First-principles data

ωB97M-V/SMD//B3LYP-D4 predicts that the first transition state in the aqueous cleavage of the Si-N bond of Si(NH2)2(OH)-NHSiH3 (a cluster model of silicon nitride) by acid hydrolysis with H3O⁺ (4 further explicit waters, etchant at 1 mol/L, associative path; at this point: Si-O forms) has a WBI(Si–N_leaving) of 0.78, a central Si atomic charge (IAO) of 1.80 e, a partial charge on the leaving nitrogen from intrinsic atomic orbital analysis of -1.20 e and a Wiberg bond index of the forming Si–O bond of 0.18.
LDA on r2SCAN+rVV10 geometries gives a free-standing (100) film of 6 cation layers cut from β (C2/m) Ga2O3 (indexed on a 12.2 × 3.0 × 5.8 Å cell, 2×1 cell, bare, doped with 1 Sn for Ga and 1 N for O per 35 Å² cell, dopants in the middle layers) (remark: not checked against measurements) a solution energy (taking up rutile SnO2 and NH3 and giving off β-Ga2O3 and H2O) of 1.784 eV per Sn and a size of the change in the vacuum-level discontinuity caused by doping of 0.16 eV.
rev-vdW-DF2 predicts that an ordered monolayer of the phosphonic acid C18H39O3P (R-PO(OH)2 → RPO3H* + ½ H2, R = octadecyl) on (110) face of bare tungsten (4.04 molecules per nm², 2 per cell) has a tail gauche bond count of 0 per cell, a mean number of adsorbate–substrate bonds of 2.5 per molecule and a mean O_ads–W_surf bond length of 2.23 angstrom.
r2SCAN on HSE06 geometries predicts that the complex formed by substitutional C on the O site and substitutional La on the Hf site in monoclinic hafnium(IV) oxide (P2_1/c, no. 14) (charge +2, spin 1/2, on the O site with 3 Hf at a mean 2.08 Å, about C1 symmetry, nucleus: O with 4 Hf at 2.10 to 2.23 Å, 2.65 Å from the atom with the most spin) (remark: in a test radical the isotropic part was over 25% off the all-electron value) has an isotropic hyperfine interaction with the oxygen-17 nucleus of -12.3 MHz and a uniaxial hyperfine constant b of the oxygen-17 nucleus (A∥ = a + 2b) of -3.11 MHz.
r2SCAN+rVV10 predicts that one Ar atom in amorphous WO3 (at one cell's bottleneck, centred 3.4 Å from the nearest atom of the undisturbed glass, closest contact Ar to O 3.40 Å) (remark: a learned potential made the glass; its cells are open ones, with large voids; one of the path's saddles is unconfirmed, so the barrier may be too low) has a jump length across the barrier of 5.9 angstrom, a maximum net displacement of a glass atom in the jump over the barrier of 0.0 angstrom, a barrier height of that single hop above the higher of its two minima, at coarser numerical settings of 0.03 eV and an ETS − E(deeper site) for that single hop at coarser settings of 0.07 eV.
r²SCAN gives Ru impurity at the fcc-Cu Σ13(320)[001] STGB (substituting on the most compressed Cu site, one solute atom per 0.69 nm²) (remark: this method missed its lab check) a ΔE_seg (bulk Cu substitutional reference, negative = exothermic segregation) of 0.40 eV.
r²SCAN gives an O atom (bonded to 1 In, 2 Ga and 1 Zn; 3.06 Å from the defect) at interstitial H (charge -1; as H on metal; nearest metals Zn at 1.7 Å, Zn at 1.7 Å, Ga at 2.6 Å, Ga at 3.1 Å and In at 3.3 Å) in amorphous In-Ga-Zn oxide (In:Ga:Zn = 1:4:1) (remark: such values missed their lab check; a learned potential made the glass; usually not the lowest form at this charge) a ¹⁷O C_Q of 2.53 MHz and an EFG asymmetry parameter η of 0.05.
HSE06 (relaxed in HSE06) + transition-state theory with r2SCAN prefactors gives interstitial H in amorphous In-Ga oxide (In:Ga = 1:2) (180-atom sample no. 4) (remark: a learned potential made the glass; the activation energy is too high, to judge by measurements) a log10 of the pre-exponential factor of the diffusion coefficient in cm²/s, q = +1, from 100 to 400 °C of -1.4.
DD-RSH-CAM predicts that substitutional Li on the Ga site in Al3GaP4 (P-43m, no. 215) (an ordered alloy) has a lowest charge state that is stable of -2 e.
optB88-vdW//rev-vdW-DF2 predicts that the reaction MoOCl4* → MoCl4* + O* on Mo(110) precovered with 10.7 CO per nm² (1.12 nm² cell) (remark: the same calculation in rev-vdW-DF2 missed its lab check on clean surfaces' barriers; a pose with a barely broken bond is lower; an adsorbed state may be short-lived; it may split as it lands; the layer rearranges into a higher form than its reference, and a lower one may exist; only an estimate, as no saddle converged) has a transition-state energy relative to the adsorbed reactant of 0.28 eV.
r2SCAN-D4/SMD//B3LYP-D4 gives the aqueous cleavage of the Zr-O bond of Zr(OH)3-OZr(OH)3 (a cluster model of ZrO2) by H3PO4 (1 further explicit water, etchant at 1 mol/L, a path on which the metal first binds the new group) (remark: this method missed its lab check; the change with temperature is unreliable; the metal has fewer neighbors than in many solids, so may react far more easily than its film; the metal may hold too few waters; ωB97M-V's barriers on metals are below measured ones; forms with a further bridge, which can be much lower, were left out) a lg(k/s⁻¹) per bond from Eyring theory at 80 °C and c(etchant) = 1 mol/L of 4.6 and a lg(k/s⁻¹) per bond from Eyring theory at 160 °C and c(etchant) = 1 mol/L of 5.7.
PBE0-D3(BJ) on r2SCAN+rVV10 geometries predicts that the reaction Si-N + H2 → Si-H + H-N of one molecule with one Si-N bond in a-Si4O5N2 (at one 1.84 Å bond picked for a low transition state and for a low product, with the attacked Si bonded to 3 O and 1 N, and the leaving N to 3 Si at angles of 110° and 142° to the bond) (remark: not checked against measurements; a learned potential made the glass) has an insertion energy of the intact molecule from the gas phase to a site beside the bond in the empty glass of 0.26 eV.
r2SCAN+rVV10 gives wurtzite-structure Al0.75Sc0.25N with 6.25% cation-site occupancy by silicon and 2.08% charge-compensating metal-site vacancies ((0001) film at +3% biaxial strain, one quasi-random Al32Sc12Si3N48 cell, uniform polarization reversal through the layered hexagonal structure) a VTS per cation of 20.59 Å3, a ratio of lattice constants c/a at the transition state of 1.313 and a calculated electronic band gap (at the transition state) of 2.23 eV.
rev-vdW-DF2 gives Ru(CO)2 adsorbed on Ru/Si-terminated CsCl-type RuSi(110) precovered with 8.2 SiCl per nm² (0.97 nm² cell) (remark: the surface itself rearranges; the layer rearranges into a higher form than its reference, and a lower one may exist; the layer has a lower arrangement that the search missed; the search may have missed a lower arrangement of the layer; the layer is metastable) a q_ads (Bader) of -0.70 e, a work function change upon adsorption, ΔΦ of 0.63 eV and a highest harmonic wavenumber of the adsorbate of 1990 1/cm.
ωB97M-V/SMD//B3LYP-D4 gives the second transition state in the aqueous cleavage of the Si-O bond of Si(CH3)2(OH)-OSiH3 (a cluster model of a low-k organosilicate) by HF with HCl (3 further explicit waters, etchant at 1 mol/L, its parts already together, associative path; at this point: H transfer) a WBI(Si–O_leaving) of 0.57, a central Si atomic charge (IAO) of 1.71 e and a partial charge on the leaving oxygen from intrinsic atomic orbital analysis of -0.86 e.
r2SCAN+rVV10 gives one Sr atom on free-standing monolayer 1H-MoS2 with O in place of one S of the upper face (remark: this method missed its lab check; may not be converged) an E_sheet + E_free atom − E_sheet+atom at the most stable site of 2.78 eV, a transition-state energy for penetration relative to the free atom of 5.40 eV, a ΔE at the most stable site vs. bulk Sr of -0.80 eV, an energy at the through-sheet saddle point with respect to bulk strontium of 7.37 eV, an energy of the most strongly bound site measured from the adatom state on the pristine sheet of -1.02 eV and an energy difference between the penetration transition state and an adatom on the pristine sheet, positive if the transition state is higher of 7.15 eV.